First-principles data

Calculations on the (001) surface of LaCrS3 in Pnma (13.0 Å film) with optB88-vdW yield a total magnetic moment per atom of 0.6 Bohr magnetons per atom.
Calculations on the (110) surface of CoCu3Al in I4mm (5.6 Å film) with HSE06 hybrid DFT (remark: doubtful: the result may owe much to the strain of another method's geometry) yield a total magnetic moment per atom of 0.4 Bohr magnetons per atom.
With PBEsol+SOC, we obtain for Sr2CrNbO6 in Fm-3m (remark: not the ground state) a total magnetic moment per atom of 0.3 Bohr magnetons per atom.
With HSE06 hybrid DFT, we obtain for Co2 Ni5 Pt2 in No. 12 a total magnetic moment per atom of 1.0 Bohr magnetons per atom.
With HISS, we obtain for a (101)-oriented surface of Co2 Ni4 Zr1 in No. 139 (3.7 Å thick) a total magnetic moment per atom of 0.9 Bohr magnetons per atom.
Calculations on a (001)-oriented surface of O3 V1 Y1 in No. 62 (7.8 Å thick) with HSE12s yield a total magnetic moment per atom of 0.4 Bohr magnetons per atom.
Calculations on a sheet of HfTiV2Se8 in C2/m (1 layer) with r²SCAN+D3(BJ) yield a total magnetic moment per atom of 0.2 Bohr magnetons per atom.
With PBEsol+U, we obtain for plutonium(III) oxysulfide (Pu2O2S) in No. 164 a total magnetic moment per atom of 2.0 Bohr magnetons per atom.
Calculations on a (100)-oriented surface of Al4 Pu1 in No. 74 (8.8 Å thick) with DFT (PBEsol) (remark: not the ground state) yield a total magnetic moment per atom of 1.1 Bohr magnetons per atom.
With r2SCAN meta-GGA, we obtain for a (100)-oriented slab of Co2 Ni5 Pd2 (film thickness ~10 Å, plane indexed on the ordered lattice, Pt replacing the outermost Co atoms) a total magnetic moment per atom of 0.8 Bohr magnetons per atom.
Calculations on a (11-20)-oriented surface of Al1 Co3 in No. 187 (5.1 Å thick) with r2SCAN meta-GGA yield a total magnetic moment per atom of 1.2 Bohr magnetons per atom.
With HSE06 hybrid DFT, we obtain for a (100)-oriented surface of La2 Mn2 O3 Se2 in No. 139 (6.0 Å thick) (remark: not the ground state) a total magnetic moment per atom of 1.0 Bohr magnetons per atom.
With PBEsol+SOC, we obtain for the (110) surface of TaCo2In in Fm-3m (4.3 Å film) a total magnetic moment per atom of 0.0 Bohr magnetons per atom.
Calculations on the (11-20) surface of CoNiCu2 in R3m (5.0 Å film) with DFT-LDA yield a total magnetic moment per atom of 0.6 Bohr magnetons per atom.
Calculations on K1 Pr1 Te4 in No. 125 with GAM yield a total magnetic moment per atom of 0.4 Bohr magnetons per atom.
Calculations on Cr2Fe in Fmmm with r²SCAN+SOC yield a total magnetic moment per atom of 0.7 Bohr magnetons per atom.
With WC, we obtain for a (110)-oriented surface of Ca2 O6 Rh1 Ru1 in No. 12 (5.9 Å thick) a total magnetic moment per atom of 0.1 Bohr magnetons per atom.